* interstitial N at the metastable form of the coincidence interface of Al3Sc(111) with N-terminated wurtzite AlN(000-1), one solute atom per 1.16 nm², with AlN strained 3.2% and 3.2% to fit a 4:13 surface-cell match at 13.9° rotation: r2SCAN (remark: this method missed its lab check; an idealized interface, with no sites tried inside the AlN; the clean interface may be only metastable; the fracture surfaces are metastable; the conductor would break within itself first) ΔW_sep per solute atom (Rice-Wang), solute on the Al3Sc fracture surface, negative for embrittlement 0.28 eV, ΔW_sep/A, solute on the Al3Sc fracture surface 0.04 J m-2
* interstitial N segregated to the RuAl(110)/WC-structured TaN(0001) interface with Ta termination of the TaN, one solute atom per 1.51 nm², with TaN strained 1.6% and -0.5% to fit a 6:10 surface-cell match at 24.7° rotation: RPBE (remark: the same calculation in r2SCAN missed its lab check; an idealized interface, with no sites tried inside the TaN; the conductor would break within itself first) ΔW_sep per solute atom (Rice-Wang), solute on the TaN fracture surface, negative for embrittlement -1.88 eV
* Si substituting for Ru at the Σ5 (210)[001] symmetric tilt grain boundary in RuAl with the CsCl structure, one impurity atom per 1.19 nm²: r2SCAN (remark: not checked against measurements; the host has moments that may be an artifact) ΔW_sep per solute atom (Rice-Wang), solute at the most stable site of either fracture surface, negative for embrittlement -0.89 eV, ΔW_sep (solute at its lowest-energy fracture-surface site) -0.12 J m-2, ΔE_seg,surf vs substitutional site in bulk RuAl, most stable site on either fracture surface, negative if bound -3.21 eV
* Ag-doped Σ19(331)[1-10] symmetric tilt GB of fcc Cu, one impurity atom per 1.11 nm²: r2SCAN (remark: only its sign was checked against measurements) ΔW_sep per solute atom (Rice-Wang), solute at the most stable site of either fracture surface, negative for embrittlement -0.42 eV, ΔW_sep (solute at its lowest-energy fracture-surface site) -0.06 J m-2
* C at the Σ13 symmetric tilt grain boundary of bcc Mo with boundary plane (510) and tilt axis [001], one impurity atom per 0.76 nm²: RPBE (remark: only its sign in r2SCAN was checked against measurements) ΔW_sep per solute atom (Rice-Wang), solute at the most stable site of either fracture surface, negative for embrittlement -0.30 eV
* B at the (21-31) TB in hcp Ru, one impurity atom per 0.93 nm²: r2SCAN (remark: only its sign was checked against measurements; the host has moments that may be an artifact) ΔW_sep per solute atom (Rice-Wang), solute at the most stable site of either fracture surface, negative for embrittlement 0.45 eV, ΔW_sep (solute at its lowest-energy fracture-surface site) 0.08 J m-2
* S substituting for Si at the (110) twin boundary in MnP-type NiSi, one solute atom per 0.68 nm²: r2SCAN (remark: not checked against measurements; the fracture surfaces are metastable) free-surface minus interface segregation energy per solute atom (Rice-Wang, negative = embrittling), with the solute at its as-cleaved surface site -1.12 eV, segregation-induced change in ideal work of fracture per unit area, solute staying at its as-cleaved site -0.26 J m-2, as-cleaved fracture-surface segregation energy relative to substitutional solute in bulk NiSi (negative = attractive) -1.42 eV
* C segregated at the Σ9 (221)[1-10] symmetric tilt grain boundary in fcc Ir, one impurity atom per 0.89 nm²: RPBE (remark: only its sign in r2SCAN was checked against measurements) ΔW_sep per solute atom (Rice-Wang), solute at the most stable site of either fracture surface, negative for embrittlement -0.58 eV
* interstitial B at the coincidence interface of Si-terminated CoSi2(111) with β-Si3N4(0001), one solute atom per 0.49 nm², matched at 4:1 surface cells, rotated by 0°, Si3N4 strained by -1.2% and -1.2%: RPBE (remark: the same calculation in r2SCAN missed its lab check; an idealized interface, with no sites tried inside the Si3N4; the fracture surfaces are metastable; includes a transfer of charge that parted faces wouldn't have) ΔW_sep per solute atom (Rice-Wang), solute on the Si3N4 fracture surface, negative for embrittlement -2.16 eV
* S_Si at the (011) twin boundary in C54 TiSi2, boundary solute density of one atom per 1.13 nm², a, b and c assigned from shortest to longest axis: r2SCAN (remark: not checked against measurements) ΔW_sep per solute atom (Rice-Wang), solute at the most stable site of either fracture surface, negative for embrittlement -2.00 eV, ΔW_sep (solute at its lowest-energy fracture-surface site) -0.28 J m-2, ΔE_seg,surf vs substitutional site in bulk TiSi2, most stable site on either fracture surface, negative if bound -1.95 eV
* S replacing Si at the (211) twin in C11b-structured WSi2, one impurity atom per 0.85 nm²: PBEsol (remark: not checked against measurements) ΔW_sep per solute atom (Rice-Wang), solute at the most stable site of either fracture surface, negative for embrittlement -1.48 eV
* Mg solute at the CSL-matched Mo(110)‖Ru(0001) interface, areal solute density 1/1.05 nm⁻², commensurate 15:16 surface cells, θ = 24.7°, ε(Ru) = 3%, 0.9%: r2SCAN (remark: this method missed its lab check; an idealized interface, with no sites tried inside the Ru) free-surface minus interface segregation energy per solute atom (Rice-Wang, negative = embrittling), with the solute on the Ru fracture surface -1.18 eV, ΔW_sep (solute on the Ru fracture surface) -0.18 J m-2
* Sn substituted for Cu at the (211) twin boundary of θ-phase CuAl2, one impurity atom per 0.74 nm²: RPBE (remark: not checked against measurements; a lower, rearranged form isn't counted) ΔW_sep per solute atom (Rice-Wang), solute at the most stable site of either fracture surface, negative for embrittlement -1.98 eV
* interstitial F at the metastable form of the coincidence interface of RuAl(110) with O-terminated α-quartz SiO2(0001), one solute atom per 1.26 nm², with SiO2 strained 1.1% and -1% to fit a 10:6 surface-cell match at 0° rotation: RPBE (remark: the same calculation in r2SCAN missed its lab check; an idealized interface, with no sites tried inside the SiO2; the partner has distorted; the clean interface may be only metastable; the host has moments that may be an artifact; the interface was relaxed in a higher electronic state; the conductor would break within itself first; the fracture surfaces are metastable; the bare oxygen-rich face may have a lower form) ΔW_sep per solute atom (Rice-Wang), solute on the RuAl fracture surface, negative for embrittlement -0.82 eV
* S at the Mo(110)/α-Al2O3(0001) coincidence interface with Al-terminated α-Al2O3, one solute atom per 0.77 nm², with Al2O3 strained 2.4% and -3.9% to fit a 11:4 surface-cell match at 7.1° rotation: PBEsol (remark: the same calculation in r2SCAN missed its lab check; an idealized interface, with no sites tried inside the Al2O3; the cell's two interfaces act on each other across the thin layer) free-surface minus interface segregation energy per solute atom (Rice-Wang, negative = embrittling), with the solute on the Mo fracture surface -1.88 eV
* W→Al substitution (W in place of Al) at the Σ3 (111)[1-10] symmetric tilt GB in CsCl-structure IrAl, one impurity atom per 0.62 nm²: RPBE (remark: not checked against measurements; the fracture surfaces are metastable) ΔW_sep per solute atom (Rice-Wang), solute at the most stable site of either fracture surface, negative for embrittlement 0.24 eV
* Al substituting for Si at the coincidence interface of C54 TiSi2(001) with Si-terminated 3C-SiC(111), interfacial area of 0.59 nm² per solute, 3:7 surface-cell matching, rotated 10.7°, strains of 1.6% and 1% applied to SiC, a the shortest and c the longest lattice axis: RPBE (remark: the same calculation in r2SCAN missed its lab check; an idealized interface, with no sites tried inside the SiC) ΔW_sep per solute atom (Rice-Wang), solute on the TiSi2 fracture surface, negative for embrittlement 0.34 eV
* Zn at the coincidence interface of Ru(0001) with β-Si3N4(0001), one solute atom per 1.58 nm², with Si3N4 strained 2.6% and 2.6% to fit a 25:3 surface-cell match at 30° rotation: r2SCAN (remark: this method missed its lab check; an idealized interface, with no sites tried inside the Si3N4; includes a transfer of charge that parted faces wouldn't have) ΔW_sep per solute atom (Rice-Wang), solute on the Si3N4 fracture surface, negative for embrittlement 0.42 eV, ΔW_sep/A, solute on the Si3N4 fracture surface 0.04 J m-2
* Mo→Al substitution (Mo in place of Al) at the Σ3 (111)[1-10] symmetric tilt GB in CsCl-structure NiAl, one impurity atom per 0.57 nm²: RPBE (remark: not checked against measurements) ΔW_sep per solute atom (Rice-Wang), solute at the most stable site of either fracture surface, negative for embrittlement -0.04 eV
* Ag at the Cu(001)/TiN(001) coincidence interface, one solute atom per 0.83 nm², with TiN strained 1.5% and 1.5% to fit a 13:9 surface-cell match at 33.7° rotation: r2SCAN (remark: this method missed its lab check; an idealized interface, with no sites tried inside the TiN) ΔW_sep per solute atom (Rice-Wang), solute on the TiN fracture surface, negative for embrittlement 1.66 eV, ΔW_sep/A, solute on the TiN fracture surface 0.32 J m-2
* C replacing Si at the coincidence interface between Si-terminated CoSi2(111) and Si-terminated 3C-SiC(111), one solute atom per 1.10 nm², with SiC strained 1.5% and 1.5% to fit a 9:13 surface-cell match at 13.9° rotation: PBEsol (remark: the same calculation in r2SCAN missed its lab check; an idealized interface, with no sites tried inside the SiC; includes a transfer of charge that parted faces wouldn't have) ΔW_sep per solute atom (Rice-Wang), solute on the SiC fracture surface, negative for embrittlement 0.39 eV
* solute Cl at the coherent Ir(111)/Ru(0001) heterointerface, areal solute density 1/0.77 nm⁻², commensurate 1:1 surface cells, θ = 0°, ε(Ru) = 0.5%, 0.5%: r2SCAN (remark: this method missed its lab check; an idealized interface, with no sites tried inside the Ru; the conductor would break within itself first) free-surface minus interface segregation energy per solute atom (Rice-Wang, negative = embrittling), with the solute on the Ir fracture surface -5.57 eV, ΔW_sep (solute on the Ir fracture surface) -1.16 J m-2
* F in an interstitial site of the (103) symmetric tilt grain boundary about [010] in C11b MoSi2, one impurity atom per 0.99 nm²: r2SCAN (remark: not checked against measurements) ΔW_sep per solute atom (Rice-Wang), solute at the most stable site of either fracture surface, negative for embrittlement -4.70 eV, ΔW_sep (solute at its lowest-energy fracture-surface site) -0.76 J m-2, fracture-surface segregation energy, lowest over the sites of both surfaces, relative to interstitial solute in bulk MoSi2 (negative = attractive) -6.32 eV
* Co at the coincidence interface of Cu(111) with N-terminated WC-type TaN(0001), one solute atom per 0.66 nm², matched at 4:3 surface cells, rotated by 30°, TaN strained by -0.6% and -0.6%: PBEsol (remark: the same calculation in r2SCAN missed its lab check; an idealized interface, with no sites tried inside the TaN; the fracture surfaces are metastable) ΔW_sep per solute atom (Rice-Wang), solute on the TaN fracture surface, negative for embrittlement -0.25 eV
* S at the Σ3 (111)[1-10] symmetric tilt grain boundary in fcc Rh, one solute atom per 0.75 nm²: RPBE (remark: only its sign in r2SCAN was checked against measurements) ΔW_sep per solute atom (Rice-Wang), solute at the most stable site of either fracture surface, negative for embrittlement -3.25 eV
* S replacing Sc at the coincidence interface between Al3Sc(111) and Ru(0001), areal solute density 1/0.87 nm⁻², commensurate 3:13 surface cells, θ = 16.1°, ε(Ru) = 2.7%, 2.7%: r2SCAN (remark: this method missed its lab check; an idealized interface, with no sites tried inside the Ru; the conductor would break within itself first) free-surface minus interface segregation energy per solute atom (Rice-Wang, negative = embrittling), with the solute on the Ru fracture surface -1.72 eV, ΔW_sep (solute on the Ru fracture surface) -0.32 J m-2
* N at the coincidence interface of Ru(0001) with N-terminated TiN(111), one solute atom per 1.01 nm², matched at 16:13 surface cells, rotated by 13.9°, TiN strained by 0.3% and 0.3%: r2SCAN (remark: this method missed its lab check; an idealized interface, with no sites tried inside the TiN) free-surface minus interface segregation energy per solute atom (Rice-Wang, negative = embrittling), with the solute on the Ru fracture surface -2.42 eV, ΔW_sep (solute on the Ru fracture surface) -0.38 J m-2
* interstitial F at the coincidence interface of Si-terminated CoSi2(111) with Ru(0001), one solute atom per 0.86 nm², matched at 7:13 surface cells, rotated by 5.2°, Ru strained by 2% and 2%: RPBE (remark: the same calculation in r2SCAN missed its lab check; an idealized interface, with no sites tried inside the Ru; the conductor would break within itself first) ΔW_sep per solute atom (Rice-Wang), solute on the CoSi2 fracture surface, negative for embrittlement -3.16 eV
* interfacial O at coincident Ru(0001)/3C-SiC(111) (Si-terminated), one solute atom per 0.76 nm², with SiC strained 1.4% and 1.4% to fit a 4:3 surface-cell match at 30° rotation: PBEsol (remark: the same calculation in r2SCAN missed its lab check; an idealized interface, with no sites tried inside the SiC; includes a transfer of charge that parted faces wouldn't have) ΔW_sep per solute atom (Rice-Wang), solute on the SiC fracture surface, negative for embrittlement -2.68 eV
* Cl at the coincidence interface of Cu(111) with bcc Ta(110), areal solute density 1/0.78 nm⁻², commensurate 14:10 surface cells, θ = 10.2°, ε(Ta) = 3.1%, -2.7%: r2SCAN (remark: this method missed its lab check; an idealized interface, with no sites tried inside the Ta; the conductor would break within itself first) free-surface minus interface segregation energy per solute atom (Rice-Wang, negative = embrittling), with the solute on the Cu fracture surface -2.77 eV, ΔW_sep (solute on the Cu fracture surface) -0.57 J m-2
* O solute at the CSL-matched Cu(111)‖Ti(0001) interface, areal solute density 1/0.66 nm⁻², commensurate 4:3 surface cells, θ = 30°, ε(Ti) = -0.6%, -0.6%: r2SCAN (remark: this method missed its lab check; an idealized interface, with no sites tried inside the Ti; the conductor would break within itself first) free-surface minus interface segregation energy per solute atom (Rice-Wang, negative = embrittling), with the solute on the Ti fracture surface -1.44 eV, ΔW_sep (solute on the Ti fracture surface) -0.35 J m-2
* P substituting for Si at the Σ3 (112)[1-10] symmetric tilt grain boundary in fluorite CoSi2, one solute atom per 1.04 nm²: PBEsol (remark: not checked against measurements; the fracture surfaces are metastable) ΔW_sep per solute atom (Rice-Wang), solute at the most stable site of either fracture surface, negative for embrittlement -0.58 eV